Calculated properties

| formula | space group | system | functional | remark | solute-vacancy binding energy (positive if they attract) [eV] |
|---|---|---|---|---|---|
| AlIr | Pm-3m, no. 221 | vacancy-mediated vanadium diffusion, on Al's site, paired with a vacancy of Al | RPBE on r2SCAN geometries | not checked against measurements | -0.01 |
| TiB2 | P6/mmm | Rh migration by the vacancy mechanism, on Ti's site, paired with a vacancy of Ti | optB86b-vdW on r2SCAN geometries | not checked against measurements; may not be converged with the cell's size | 0.63 |
| Ru2Al3 | I4/mmm | Mg migration by the vacancy mechanism, on Al's site, paired with a vacancy of Al | DFT (r2SCAN) | not checked against measurements | 0.15 |
| ZrC | Fm-3m | Fe migration by the vacancy mechanism, on Zr's site, paired with a vacancy of Zr | PBEsol on r2SCAN geometries | not checked against measurements | 2.16 |
| titanium trialuminide | I4/mmm, no. 139 | vacancy-mediated Be diffusion, on Al's site, paired with a vacancy of Al | RPBE on r2SCAN geometries | not checked against measurements; the host rearranges differently round the pair and the lone vacancy; in the lowest pair an atom of Ti has filled the Al vacancy and left its own site empty | 0.07 |
| molybdenum monophosphide | P-6m2, no. 187 | vacancy-mediated Nb diffusion, on Mo's site, paired with a vacancy of Mo | optB86b-vdW on r2SCAN geometries | not checked against measurements; a structure wasn't relaxed in its final electronic state | 0.01 |
| Pd2Si | P-62m | Re migration by the vacancy mechanism, on Pd's site, paired with a vacancy of Pd | PBEsol on r2SCAN geometries | not checked against measurements | 0.33 |
| Nb2N | P-31m | Cd migration by the vacancy mechanism, on Nb's site, paired with a vacancy of Nb | optB86b-vdW on r2SCAN geometries | not checked against measurements | 0.38 |
| nickel monoaluminide | Pm-3m, no. 221 | vacancy-mediated Hf diffusion, starting from Hf on Ni's site and a vacancy of Ni, whose lowest pair has Hf moved to Al's site | optB86b-vdW on r2SCAN geometries | not checked against measurements; the host rearranges differently round the pair and the lone vacancy | 0.31 |
| platinum dialuminide | Fm-3m, no. 225 | vacancy-mediated In diffusion, on Al's site, paired with a vacancy of Al | optB86b-vdW on r2SCAN geometries | not checked against measurements | 0.19 |
| MoN | Pnma | Au migration by the vacancy mechanism, on Mo's site, paired with a vacancy of Mo, axes b < c < a | DFT (r2SCAN) | not checked against measurements; the perfect host can distort, which makes this less sure; a structure wasn't relaxed in its final electronic state | 1.26 |
| zirconium boride | P6/mmm, no. 191 | vacancy-mediated La diffusion, on Zr's site, paired with a vacancy of Zr | RPBE on r2SCAN geometries | not checked against measurements; may not be converged with the cell's size | 0.02 |